DFT results

Ca2Fe2O4BrCl [Cm]; r2SCAN; average bond length from Cl to its 4 closest atoms: 2.969 Å; average bond length from Br to its 4 closest atoms: 2.984 Å